When rhombohedral Cd₃GeI₈ (space group R3̄m, No. 166) is calculated with rVV10, the mean atomic volume is 36.8 Å3/atom. When tetragonal HgLi₂Se₄Si (space group I4̄2m, No. 121) is calculated with PET-OMAD-S (machine-learned potential), the bulk modulus B_0 is 36 GPa.